Computed values

Q: What does RPBE//rev-vdW-DF2 give for Ru(dmpd)2* → Ru(CH₃C(CH)CHC(CH₂)CH₃)(dmpd)* + H* on Ru(0001) at 7.5 NH per nm² precoverage (1.59 nm² cell, dmpd: 2,4-dimethylpentadienyl) (remark: the layer has a lower arrangement that the search missed; the reactant is unbound in this method, so this means little)?
A: The activation barrier relative to the adsorbed reactant is 1.92 eV.